Simulation summary

GaN, Os on the Ga site (OsGa), charge +3, spin 1, about C3v symmetry, nucleus: Ga with 4 N at 1.93 to 2.00 Å, 5.18 Å from the atom with the most spin
functional: DD-PBE0 on HSE06 geometries
remark: the isotropic part lacks core polarization
isotropic hf interaction constant a of ⁶⁹Ga: -1.64 MHz
dipolar hyperfine coupling T(⁶⁹Ga) (A∥ = A_iso + 2T): -0.02 MHz

monoclinic Ga₂O₃, Li on the Ga site (LiGa), charge +1, spin 3/2, on the Ga site with 4 O at a mean 1.84 Å, about Cs symmetry, nucleus: Ga with 4 O at 1.82 to 1.89 Å, 3.54 Å from the atom with the most spin, mean of 2 alike
functional: r2SCAN on HSE06 geometries
remark: the ground state is unsure; the isotropic part lacks core polarization; in a test radical the isotropic part was over 25% off the all-electron value
isotropic hf interaction constant a of ⁶⁹Ga: -26.6 MHz
dipolar hyperfine coupling T(⁶⁹Ga) (A∥ = A_iso + 2T): 0.45 MHz